Sr2CaInO [P4/mmm]
functional: r2SCAN+rVV10
volume: 26.1 Å³ per atom

Sc2GeSb [Cmcm]
functional: r²SCAN
unscreened plasma energy of free electrons: 2.61 eV
least unscreened plasma energy over polarisations: 1.75 eV
lowest plasmon: 15.93 eV
sunlight absorbed by an opaque piece: 52 %
daylight through a 10 nm film: 26 %
width of hyperbolic range: 0.00 eV

C2H8Cl3CuN [P-1]
functional: r2SCAN+rVV10
volume: 11.4 Å³ per atom

Sr$_{3}$MnSi$_{2}$O$_{8}$ [P-3m1, No. 164]
functional: r2SCAN+U
energy above hull: 15 meV/atom
density: 4.52 g/cm³

MoRh3Ga2 [P4/mmm]
functional: r²SCAN
quadrupole coupling size (Ga): 7.41 MHz
highest NQR line (Ga): 3.71 MHz

Ag3GaAl6 [P-3m1]
functional: r²SCAN
plasma frequency: 7.63 eV
rms Fermi velocity: 10.9 ×10⁵ m/s
resistivity times mean free path: 9.90 ×10⁻¹⁶ Ω m²
lowest plasma frequency: 6.35 eV
highest plasma frequency: 8.20 eV
resistivity times mean free path along best axis: 8.77 ×10⁻¹⁶ Ω m²

K2CaThF8 [I-4m2]
functional: r²SCAN
energy above hull: 35 meV/atom
cohesive energy: 5.34 eV/atom
density: 4.34 g/cm³
formation energy with spin-orbit coupling: -3.947 eV/atom

FrNaHgF$_{6}$ [P312, No. 149]
functional: r²SCAN
volume: 21.7 Å³ per atom

RbTl3(SeO4)2 [P-3m1]
functional: r²SCAN
electron density of states mass: 1.0 m_e
effective density of conduction states at 300 K: 2.7e+19 per cm³
distance to the next conduction band: 0.68 eV
hole mass: 3.2 m_e
hole density of states mass: 6.6 m_e
effective density of valence states at 300 K: 4.2e+20 per cm³

Sc$_{8}$CP$_{3}$S$_{4}$ [R-3m, No. 166]
functional: r²SCAN
elastic constant (C11): 210 GPa
elastic constant (C12): 54.3 GPa
elastic constant (C13): 62.8 GPa
elastic constant (C33): 191 GPa
elastic constant (C44): 85.5 GPa
elastic constant (C14): -14.9 GPa

Ru$_{2}$TaSi [I4/mmm, No. 139]
functional: r²SCAN
unscreened plasma energy of free electrons: 4.42 eV
least unscreened plasma energy over polarisations: 2.45 eV
lowest plasmon: 22.22 eV
sunlight absorbed by an opaque piece: 49 %
daylight through a 10 nm film: 19 %
width of hyperbolic range: 0.64 eV

CsLuGeS3 [P21/m]
functional: r2SCAN+rVV10
calculated least direct gap: 1.47 eV